Simulation summary

crystal; case; method; remark; smallest-magnitude principal value of the ⁷³Ge hyperfine tensor [MHz]; germanium-73 hyperfine tensor eigenvalue with the middle absolute value [MHz]; principal component of A(⁷³Ge) with the largest absolute value [MHz]
Ge; complex of As at a substitutional site and a vacancy, at the measured lattice, charge -2, spin 1/2, about Cs symmetry, nucleus: Ge with 3 Ge at 2.48 to 2.53 Å, with the most spin, mean of 2 alike; DFT-HSE06; "probably depends on the cell's size; sensitive to the k-mesh; the isotropic part lacks core polarization"; -169; -171; -190